Computed values

When orthorhombic LiBa₄AuO₆ in Cmcm is calculated with DFT (r2SCAN), the EFG Vzz (Au) is 30.9 ×10²¹ V/m² and the ηQ(Au) is 0.35.

When tetragonal MnAuAsO in P4/nmm is calculated with DFT (r2SCAN), the EFG Vzz (Au) is 3.93 ×10²¹ V/m² and the ηQ(Au) is 0.00.

We ran DFT (r2SCAN) on rhombohedral Hf₄RhIr₂ in R3̄m and found that its EFG Vzz (Ir) is 3.32 ×10²¹ V/m², its ηQ(Ir) is 0.00, its modulus of the iridium nuclear quadrupole coupling e²Qq/h is 65.4 MHz and its Ir NQR frequency ν_NQR (highest line) is 32.7 MHz.

We ran DFT (r2SCAN) on triclinic Bi₆HgO₄(AsO₄)₄ in P1̄ and found that its EFG Vzz (Hg) is -32.3 ×10²¹ V/m², its ηQ(Hg) is 0.88, its modulus of the mercury nuclear quadrupole coupling e²Qq/h is 302 MHz and its Hg NQR frequency ν_NQR (highest line) is 169 MHz.

When PtGa5 in I4/mcm is calculated with DFT (r2SCAN), the EFG Vzz (Pt) is 3.20 ×10²¹ V/m² and the ηQ(Pt) is 0.00.

We ran DFT (r2SCAN) on orthorhombic Na₄Au₂AsP in Amm2 and found that its EFG Vzz (Au) is -49.1 ×10²¹ V/m², its ηQ(Au) is 0.46, its modulus of the gold nuclear quadrupole coupling e²Qq/h is 649 MHz and its Au NQR frequency ν_NQR (highest line) is 335 MHz.

We ran r2SCAN+rVV10 on hexagonal cesium auride oxide in P6₃/mmc and found that its EFG Vzz (Au) is -2.75 ×10²¹ V/m² and its ηQ(Au) is 0.00.

We ran DFT (r2SCAN) on orthorhombic Ca₂IrPdSn₄ in Amm2 and found that its EFG Vzz (Ir) is -10.0 ×10²¹ V/m², its ηQ(Ir) is 0.57, its modulus of the iridium nuclear quadrupole coupling e²Qq/h is 197 MHz, its Ir NQR frequency ν_NQR (highest line) is 104 MHz and its EFG Vzz (Pd) is 1.88 ×10²¹ V/m².

We ran DFT (r2SCAN) on tetragonal SrAu₂ in I4₁/amd and found that its EFG Vzz (Au) is 30.4 ×10²¹ V/m² and its ηQ(Au) is 0.60.

When tetragonal WNi₃Pt₄ in I4/mmm is calculated with DFT (r2SCAN), the EFG Vzz (Pt) is 7.19 ×10²¹ V/m² and the ηQ(Pt) is 0.20.

When trigonal Zr₃IrZn₂ in P3̄m1 is calculated with DFT (r2SCAN), the EFG Vzz (Ir) is 2.95 ×10²¹ V/m², the ηQ(Ir) is 0.00, the modulus of the iridium nuclear quadrupole coupling e²Qq/h is 58.1 MHz and the Ir NQR frequency ν_NQR (highest line) is 29.1 MHz.

We ran r2SCAN+rVV10 on monoclinic La₄IrNSe₂ in P2/m and found that its EFG Vzz (Ir) is 40.0 ×10²¹ V/m², its ηQ(Ir) is 0.26, its modulus of the iridium nuclear quadrupole coupling e²Qq/h is 790 MHz and its Ir NQR frequency ν_NQR (highest line) is 400 MHz.

We ran DFT (r2SCAN) on triclinic Pt₂Cu₂Au₃ in P1̄ and found that its EFG Vzz (Pt) is 1.94 ×10²¹ V/m² and its ηQ(Pt) is 0.63.

We ran DFT (r2SCAN) on tetragonal Al₂IrO₆ in P4₂/mnm and found that its EFG Vzz (Ir) is -40.3 ×10²¹ V/m² and its ηQ(Ir) is 0.77.

We ran DFT (r2SCAN) on monoclinic IrPt₂Zn₆ in C2/m and found that its EFG Vzz (Ir) is 15.6 ×10²¹ V/m², its ηQ(Ir) is 0.26, its modulus of the iridium nuclear quadrupole coupling e²Qq/h is 308 MHz, its Ir NQR frequency ν_NQR (highest line) is 156 MHz, its EFG Vzz (Pt) is 14.8 ×10²¹ V/m² and its ηQ(Pt) is 0.26.

When monoclinic K₂Au₂P₂Se₆ in C2/m is calculated with r2SCAN+rVV10, the EFG Vzz (Au) is -46.6 ×10²¹ V/m² and the ηQ(Au) is 0.11.